When an atomically thin sheet of Hg2PI (No. 160) (1 layer thick) is calculated with vdW-DF-cx, the formation energy is -0.11 eV/atom.
We ran DFT (r2SCAN) on the W_Re defect in ThReB4 (No. 65) (1 out of 4) and found that its a-axis length is 7.480 angstrom, its b-axis lattice constant is 9.585 angstrom, its cell parameter along the c axis is 3.753 angstrom, its mean distance between the dopant and its 11 nearest neighbours is 2.441 angstrom and its volume change per atom is 0.545 %.
When the Nb_W defect in a sheet of tungsten diselenide (doped with 14.3% niobium) is calculated with DFT-PBEsol, the E_vac − E_F is 5.35 eV.
We ran PBE+D3(BJ) on the P_Se defect (next to 3 Nb) in NbWSe2Te2 (No. 156) (1 out of 8) and found that its a-axis length is 3.450 angstrom, its cell parameter along the c axis is 13.18 angstrom, its mean distance between the dopant and its 3 nearest neighbours is 2.425 angstrom and its volume change per atom is -0.198 %.